Calculations on an intact Si–O bond near the interface between HfO2 and Si(001) (0.1 Å into the Si from interface 2, the lower (001) face of Si against HfO2, total charge 0, reaction: Si-O + H2 → Si-H + H-O) with RPBE (remark: one path at one site in one model; the products have a lower arrangement; not checked against measurements) yield a barrier height for the reverse reaction of 0.56 eV and an energy change of the reaction (products minus reactants) of 1.70 eV.
With HSE06-D3(BJ)//r2SCAN+rVV10, we obtain for the etch step (*Ge)2(*SiH)Ge• + IF5(g) → (*Ge)2(*SiH)GeF + IF4(g) (the dangling bond taking F from IF5) on (100)-oriented Si0.5Ge0.5 with a 2×1 surface whose dimer atoms each carry one H (A_cell = 1.22 nm²) (remark: this method missed its lab check on barriers; a barrierless path may exist; one random arrangement of the alloy; other bonds change too; semilocal DFT tends to lower or remove radicals' barriers) an E(TS) − E(adsorbed products) of 2.43 eV and an effective barrier (largest energy rise from an earlier to a later state along the pathway, including desorption) of 1.75 eV.
Calculations on the etch step (*O)SiF3 + HF(g) → *OH + SiF4(g) (HF breaking the last Si-O back bond, with a neighbouring group of the surface as the proton's relay; once the site has reacted with 2 HF) on α-quartz SiO2(10-10) surface with 7.6 vicinal Si-OH groups per nm² (A_cell = 1.31 nm²) with HSE06-D3(BJ)//r2SCAN+rVV10 (remark: r2SCAN+rVV10 missed its lab check on barriers; a higher saddle may lie on the way; other bonds change too; the saddle covers only a later part of the step; the saddle covers only part of the step) yield an E(TS) − E(adsorbed products) of 0.48 eV.
Calculations on the etch step SF4(g) → F (on 2 Zn) + SF3 (on 1 O) (SF4 breaking its S-F bond) on bare wurtzite ZnO(10-10) (1.34 nm² cell) with rev-vdW-DF2//r2SCAN+rVV10 (remark: not checked against measurements; a barrierless path may exist; the path starts from an adduct; the saddle covers only a later part of the step; the saddle covers only part of the step) yield an energy barrier for the reverse reaction of 0.01 eV.
With HSE06, we obtain for a Ga dangling bond back-bonded to three N atoms near the interface of SiO2 on the polar faces of Al0.25Ga0.75N (0.6 Å into the Al0.25Ga0.75N from interface 1, the metal face, (0001), of Al0.25Ga0.75N against SiO2, total charge 0, reaction: among the atoms of Ga• + H2O, a step that breaks Ga-O and O-H and forms Al-O, Ga-H, Ga-O and Ga-O) (remark: one path at one site in one model; a more direct path may be much lower; an end point may not be fully relaxed; may include a change elsewhere in the stack; the end is hardly a minimum; the climb out of an intermediate well exceeds this barrier; more than one step, with one saddle converged; the products have a lower arrangement; not checked against measurements) a barrier height for the reverse reaction of 0.03 eV.
Calculations on the etch step (*Si)SiF3 + H2O(g) → *SiH + SiF3(OH)(g) (H2O breaking the last Si-Si back bond; once the site has reacted with 2 F2) on F-terminated Si(110) (one F per surface Si atom) (A_cell = 1.25 nm²) with HSE06-D3(BJ)//r2SCAN+rVV10 with a ωB97M-V cluster correction (remark: r2SCAN+rVV10 missed its lab check on barriers; may include the relief of strain in an etched pit) yield an E(TS) − E(adsorbed products) of 3.30 eV.
With HSE06-D3(BJ)//r2SCAN+rVV10, we obtain for the ligand transfer O* + SO2Cl2 → O-SO2Cl* + Cl*, which hands Cl to a top Y atom (originally bonded to 5 O) on bare bixbyite Y2O3(111) surface (1.94 nm² slab cell) (remark: not checked against measurements; a barrierless path may exist; a higher saddle may lie on the way; the saddle covers only a later part of the step; the saddle covers only part of the step) an energy barrier for the back reaction of 1.70 eV.
With rev-vdW-DF2//r2SCAN+rVV10, we obtain for the etch step (*Ge)(*GeH)Ge(OH)2 + H2O(g) + H2O(g) → (*Ge)Ge(OH)3 + *GeH2 + H2O(g) (H2O breaking the Ge-Ge chain bond, with a second H2O as the proton's relay; once the site has reacted with 1 H2O) on H-terminated Ge(110) (one H per surface Ge atom) (A_cell = 1.36 nm²) (remark: r2SCAN+rVV10 missed its lab check on barriers; a higher saddle may lie on the way; the saddle covers only a later part of the step; the saddle covers only part of the step) an E(TS) − E(adsorbed products) of 0.52 eV.
With RPBE//r2SCAN+rVV10, we obtain for the etch step *Al + *OH + HCl(g) + H2O(g) → *Al-Cl + H2O(g) + H2O(g) (HCl turning OH into H2O, with H2O as the proton's relay) on hydroxylated α-Al2O3(0001) with 5.1 μ1-OH and 5.1 μ-OH per nm² (A_cell = 1.37 nm²) (remark: not checked against measurements; a higher saddle may lie on the way; the saddle covers only a later part of the step; the saddle covers only part of the step) an E(TS) − E(adsorbed products) of 0.30 eV.
Calculations on the reaction MoF6 → MoF5* + F* (dissociative adsorption) on Co(0001) clean surface (in-plane supercell area 0.84 nm²) with RPBE//r2SCAN+rVV10 (remark: r2SCAN+rVV10 missed its lab check on barriers; a higher saddle may lie on the way; the saddle covers only a later part of the step; the saddle covers only part of the step) yield an activation energy for the back reaction of 0.25 eV.
Calculations on a threefold-coordinated Ga atom with one dangling bond and three As neighbours, near the interface between HfO2 and GaAs(110) (1.0 Å into the GaAs from interface 1, the upper (110) face of GaAs against HfO2, total charge 0, reaction: Ga• + H2O → Ga-OH + H) with HISS (remark: one path at one site in one model; the released atom ends up bonded, not free; may include a change elsewhere in the stack; not checked against measurements) yield a barrier height for the reverse reaction of 1.26 eV.
Calculations on a Ge dangling bond (backed by two Ge and one O) near the interface of SiO2 on Ge(001) (0.6 Å into the Ge from interface 1, total charge 0, reaction: Ge• + HCl → Ge-Cl + H) with RPBE (remark: one path at one site in one model; a route with other bond changes is lower; the released atom ends up bonded, not free; an end point may not be fully relaxed; may include a change elsewhere in the stack; more than one step, with one saddle converged; not checked against measurements) yield a barrier height for the reverse reaction of 0.50 eV.
Calculations on the reaction Ta-N-H* + Si2Cl6 → Ta-N-Si(SiCl3)Cl2* + HCl (next cycle's ligand exchange; following N-H* + TaCl5 → N-TaCl4* + HCl and then N-TaCl4* + NH3 → N-TaCl3(NH2)* + HCl and then N-TaCl3(NH2)* + NH3 → N-TaCl2(NH2)2* + HCl and then N-TaCl2(NH2)2* + NH3 → N-TaCl(NH2)3* + HCl and then N-TaCl(NH2)3* + NH3 → N-Ta(NH2)4* + HCl; the grafted Ta is bonded to one NH of the surface; SiCl3 = trichlorosilyl) on (0001) face of β-Si3N4 bearing 6.0 NH2 and 6.0 NH per 100 Å² (A_cell = 1.50 nm²) with RPBE//r2SCAN+rVV10 (remark: r2SCAN+rVV10 missed its lab check on barriers; a higher saddle may lie on the way; other bonds change too) yield an E(TS) − E(adsorbed products) of 0.78 eV and an effective barrier with desorption included (largest climb from any state to a later one along the reaction path) of 0.83 eV.
With HSE06, we obtain for three-coordinated Si bonded to one Ge, one O and one Si near the interface of HfO2/SiO2 on Si0.5Ge0.5(001) biaxially strained to Si (0.7 Å into the Si0.5Ge0.5 from interface 1, the upper (001) face of Si0.5Ge0.5 against SiO2, total charge +1, reaction: Si-H → bare Si + H in a nearby bond) (remark: one path at one site in one model; this method missed its lab check) a barrier height for the reverse reaction of 0.81 eV.
Calculations on the reaction Zr(NMe2)4 → Zr(NMe2)3* + NMe2* (dissociative adsorption) on clean (-111) face of m-ZrO2 (A_cell = 1.33 nm²) with rev-vdW-DF2//r2SCAN+rVV10 (remark: r2SCAN+rVV10 missed its lab check on barriers; a higher saddle may lie on the way; a lower path may exist; other bonds change too; the saddle covers only a later part of the step; the saddle covers only part of the step) yield a backward energy barrier of 0.32 eV.
With RPBE, we obtain for a normal Ge–Ge bond close to the interface between a nitrided GeO2 film and a (001)-oriented Ge substrate (1.1 Å into the Ge from interface 2, total charge 0, reaction: among the atoms of Ge-Ge + NH3, a step that breaks Ge-N, Ge-Ge and N-H and forms Ge-H, Ge-H, Ge-O and Ge-N) (remark: one path at one site in one model; a more direct path may be much lower; an end point may not be fully relaxed; more than one step, with one saddle converged; not checked against measurements) a barrier height for the reverse reaction of 0.87 eV.